{"compound": "the reaction CCHCCHCHCC* → CCHCHCCHC* + C* on Ru(0001)", "method": "r2SCAN+rVV10//rev-vdW-DF2", "remark": "not checked against measurements", "reaction energy with each species adsorbed separately [eV]": -0.81}
{"compound": "reaction MoO(acac)2* → MoO(acac)* + acac* on Mo(110)", "system": "acac: acetylacetonate", "method": "rev-vdW-DF2", "remark": "this method puts whole depositions too far uphill", "reaction energy with each species adsorbed separately [eV]": -0.81}
{"compound": "clean GaAs(110)", "system": "reaction Si (adatom) + Ga (top layer) → Si (top layer) + Ga (adatom) (an adatom's exchange into the top layer), 1.35 nm² cell", "method": "rev-vdW-DF2//r2SCAN+rVV10", "remark": "not checked against measurements", "energy change of the reaction [eV]": -0.92, "ΔE_r to the product at the lowest-energy site found [eV]": -0.93}
{"compound": "bare C54-TiSi2(001) slab", "system": "reaction HfCl4 → HfCl3* + Cl* at a full inhibitor layer of bis(dimethylamino)dimethylsilane (bound by SiMe2(NMe2)2 → SiC4H12N* + C2H6N*; 1.3 per nm²), 1.57 nm² cell", "method": "r2SCAN+rVV10", "remark": "not checked against measurements; other bonds change too; the slab has a lower form", "adsorbed-product state energy with respect to the isolated reactants [eV]": -3.11}
{"compound": "clean (100) surface of TiN", "system": "reaction BuCCH → C6H10* (in which its C bonds to the surface's N; BuCCH = 1-hexyne), 1.16 nm² cell", "method": "rev-vdW-DF2//r2SCAN+rVV10", "remark": "not checked against measurements", "adsorbed-product state energy with respect to the isolated reactants [eV]": -0.82}
{"compound": "methylated amorphous SiO2 as a model for SiOCH, with 2.8 Si–CH3 nm⁻² and 1.4 OH nm⁻²", "system": "reaction [C4H9O3P]H* + HfCl4 → [C4H9O3P]HfCl3* + HCl at a full inhibitor layer of butylphosphonic acid (bound by BuPO3H2 + OH* → PC4H10O3* + H2O; 0.7 per nm²), 1.45 nm² cell", "method": "r2SCAN+rVV10", "remark": "not checked against measurements; a chelated product may be lower; one patch of a glass that a learned potential made; the slab may have a lower form", "energy of the separated products relative to the separated reactants [eV]": -0.29}
{"compound": "CHOH* → CH* + OH* on the Si-terminated (10-11) surface of hexagonal MoSi2", "method": "optB88-vdW//rev-vdW-DF2", "remark": "not checked against measurements", "reaction energy with each species adsorbed separately [eV]": -1.54}
{"compound": "β-Si3N4(0001) surface with 6.0 NH2 and 6.0 NH groups per nm²", "system": "etch step (*N)2SiF2 + F2(g) → (*N)SiF3 + *NF (F2 breaking the Si-N back bond; once the site has reacted with 1 HF; the site also has a dative bond to *NH2), 1.50 nm² cell", "method": "HSE06-D3(BJ)//r2SCAN+rVV10", "remark": "not checked against measurements", "energy of the product relative to the separated reactants [eV]": -2.94}
{"compound": "elementary step Rh(C2H5)F* → RhF* + C2H5* on RhAl(110) with mixed Al/Rh termination", "method": "rev-vdW-DF2", "remark": "this method puts whole depositions too far uphill", "reaction energy with each species adsorbed separately [eV]": 0.68}
{"compound": "otherwise chlorine-terminated Si(001)-2×1 surface", "system": "reaction Br* + H* → HBr(g) (recombinative desorption) at the two atoms of one dimer (Ge-Br and Ge-H), 2.36 nm² cell", "method": "rev-vdW-DF2//r2SCAN+rVV10", "remark": "not checked against measurements", "E(separated products) − E(initial state) [eV]": 1.98, "reaction energy (to the adsorbed products, before desorption) [eV]": 1.30, "energy of desorption of the volatile reaction product [eV]": 0.68}
{"compound": "elementary step CH3CH2I* + * → CH2CH2I* + H* on W(110)", "method": "r2SCAN+rVV10//rev-vdW-DF2", "remark": "not checked against measurements", "reaction energy with each species adsorbed separately [eV]": -0.78}
{"compound": "reaction Co(Me-amd)* → Co(CH3NC(CH3)NCH2)* + H* on Co/Si-terminated CoSi(100)", "system": "Me-amd: N,N'-dimethylacetamidinate", "method": "optB88-vdW//rev-vdW-DF2", "remark": "this method puts whole depositions too far uphill", "reaction energy with each species adsorbed separately [eV]": 0.58}